Simulation summary

At the DFT-HSE06 level, a two-dimensional crystal of vanadyl molybdate [P4/n] (1L) shows a calculated band gap E_g of 2.5 eV. As measured, bulk VMoO5 (P4/n) has an optical gap of 0.9 eV (direct allowed plot, lower of two edges, photoacoustic spectroscopy).
At the r2SCAN+D3(BJ) level, a sheet of WSSe [P-3m1] (1 layer) shows a cleavage energy of 0.5 J m-2.